Simulation summary

1. F-for-O substitution in amorphous In-Ga oxide with 3 In to every 1 Ga: r2SCAN (remark: a learned potential made the glass; not checked against measurements; the sites that gave a value needn't be typical; some of the neutral vacancies are shallow in r2SCAN, and may ionise in a larger cell) standard deviation over sites of the Fermi level, counted upwards from the conduction band minimum, at which the ion takes two electrons and parts into a neutral O vacancy and a distant ion (charge +1) 0.21 eV